When Ge5 N8 Si1 (space group Pm, #6) is calculated with DFT-PBEsol, the a-axis length is 7.973 Å, the cell length b is 3.054 Å and the c lattice constant is 7.988 Å.
We ran DFT-PBE on Ga substituting for Ge (site 2 of 3) in GeO2 (space group C2) (1 in 8) and found that its a-axis length is 8.010 Å, its cell length b is 13.00 Å, its c lattice constant is 5.242 Å, its average of the 4 shortest interatomic distances from the doping site is 1.838 Å and its relative change in mean atomic volume is 2.747 %.
When Pd(Ni) in La1 Mg2 Ni1 (space group Cmcm, #63) (16.7% Pd doping) is calculated with DFT-r2SCAN, the a-axis length is 4.241 Å, the cell length b is 10.20 Å, the c lattice constant is 8.311 Å, the average of the 9 shortest interatomic distances from the doping site is 2.890 Å and the relative change in mean atomic volume is 1.145 %.
When O(N) (site 1 of 4) in alpha-Si3N4 (substitution level 1/16) is calculated with DFT-PBEsol, the a-axis length is 7.801 Å, the c lattice constant is 5.686 Å, the average of the 3 shortest interatomic distances from the doping site is 1.898 Å and the relative change in mean atomic volume is 1.899 %.